Simulation summary

Calculations on an extra H atom at an interstitial site in a stack of amorphous HfO₂ between TiN(001) electrodes (8.6 Å from the electrode's outer plane at interface 1, in the amorphous HfO2, 8.6×10¹³ per cm²) with hybrid DFT (HSE06) (remark: one site in one model) yield a charge state adopted at the electrode's Fermi energy of -1 e, a defect-to-electrode electron transfer (Bader charge analysis) of -0.45, a nearest-neighbour distance of the H atom (H–Hf) of 1.83 Å and a Bader charge on H of -0.49 e. Calculations on interstitial H in a stack of monoclinic HfO₂(001) sandwiched between TaC(001) electrodes (9.1 Å from the electrode's outer plane at interface 1, in the monoclinic HfO2, 7.5×10¹³ per cm²) with LAK (remark: one site in one model) yield a charge state adopted at the electrode's Fermi energy of -1 e, a defect-to-electrode electron transfer (Bader charge analysis) of -0.37 and a Bader charge on H of -0.57 e. Calculations on V_O in a TaN(001)/m-HfO₂(001)/TaN(001) stack (6.2 Å from the electrode's outer plane at interface 2, in the monoclinic HfO2, at a site bonded to 3 Hf, 7.5×10¹³ per cm²) with LAK (remark: one site in one model) yield a charge state adopted at the electrode's Fermi energy of 0.00 e. With LAK, we obtain for H on O's site in a stack of monoclinic HfO2(001) between Ti3AlC(001) electrodes (8.7 Å from the electrode's outer plane at interface 1, in the monoclinic HfO2, at a site bonded to 3 Hf, 7.5×10¹³ per cm²) (remark: one site in one model) a charge state adopted at the electrode's Fermi energy of 1 e.